First-principles data

crystal & space group & case & functional & result \\
\hline
AlSb2Ti8 & C2/m & (001) face, 12.7 Å thin film & HISS & density of states within about 0.2 eV of the Fermi level 0.584 states/eV per atom \\
TiTeSe4O12 & P-1 & - & MACE-MPA-0 (machine-learned potential) & formation energy -1.33 eV/atom \\
SrHfO3 & Pnma & Ba substituting for Sr, 1 in 8 & r2SCAN+rVV10 & substitution energy 0.19 eV \\
FeCo5 & - & (010) film, about 10 Å thick, with Pt for the outermost Co & GGA-PBEsol & density of states within about 0.2 eV of the Fermi level 1.070 states/eV per atom; spin polarisation near the Fermi level -50.20 %; largest spin moment on one atom 2.764 μB \\
Ag4CuZn5 & P4/mmm & (110) face, 8.4 Å thin film & r²SCAN & mean distance to the nearest neighbour 2.638 Å; distance between the film's outermost nuclei 6.590 Å; shortest distance between two atoms 2.482 Å \\
ZrPdGe & P21/m & neutral Pd-on-Zr antisite (next to 5 Ge, 6 Pd and 4 Zr), 36-atom cell & r²SCAN & mean outward shift of the defect site's first shell of neighbours -0.016 Å; largest shift of a host atom 0.121 Å \\
Fe2Pd2Pt4V & Cm & - & MACE-MPA-0 (machine-learned potential) & bulk modulus 209 GPa \\
AsBa2BiCd & Cmc21 & (110) face, 13.7 Å thin film & GGA-PBEsol & surface energy 0.65 J/m2 \\
Co2GeZn & P4/mmm & substitutional nickel on the cobalt site, on 1 of 16 sublattice sites & r²SCAN & substitution energy -0.96 eV \\
Ga2In2S3Se3 & C2 & (100) face, 19.0 Å thin film & HSE06 & computed band gap 1.06 eV \\
MoTaW4 & P-3m1 & (10-10) face, 11.7 Å thin film & r²SCAN & density of states within about 0.2 eV of the Fermi level 0.601 states/eV per atom \\
MnPd6Bi & P4/mmm & - & GGA-PBEsol & volume 15.6 Å³/atom \\